Simulation summary

Formula  Case  Theory  Remark  Result
ferroelectric orthorhombic hafnia  defect pair of nitrogen substituting for oxygen and a missing oxygen atom, most favourable atomic arrangement for each defect charge  DD-r2SCAN  not checked against measurements  algebraically smallest eigenvalue of P_ij, the elastic dipole tensor, in the +1 charge state with E_F at the valence-band edge (positive if the crystal expands) -5.2 eV; elastic dipole tensor, middle principal component, q = +1, E_F at VBM, positive if the defect expands the lattice 3.5 eV; maximum eigenvalue of the elastic dipole tensor P_ij for q = +1 and E_F = E_VBM (positive = expansive) 7.7 eV
4H-silicon carbide  defect pair of fluorine substituting for carbon and nitrogen substituting for carbon, most favourable atomic arrangement for each defect charge  HSE06  not checked against measurements  lowest eigenvalue of the elastic dipole tensor in charge state 0 (positive for lattice expansion) -9.4 eV; intermediate eigenvalue of the elastic dipole tensor in charge state 0 (positive for lattice expansion) 5.8 eV; P_1 in the 0 charge state (elastic dipole principal values ordered P_1 ≥ P_2 ≥ P_3, positive for dilatation of the crystal) 26.3 eV